* HZO (Pc), Sr_Hf–Y_Zr pair, polar orthorhombic phase, Hf and Zr in alternate (001) planes, charge -1, atom: Sr with 8 O at 2.34 to 2.92 Å, part of the defect: DFT-r2SCAN ground-state partial charge on strontium from Bader analysis 1.60 e